First-principles data

At the transition-state theory on HSE06-D3(BJ)//r²SCAN+rVV10 level, tetrakis(dimethylamido)molybdenum adsorbed on amorphous HfO2 with 6.7 OH/nm² (10 Pa gas pressure, 1.19 nm² cell) (remark: not checked against measurements; a structure isn't fully relaxed; one patch of a glass that a learned potential made) shows a log10 of the equilibrium fractional coverage by the intact molecule, ignoring reactions (250 °C) of -7.1.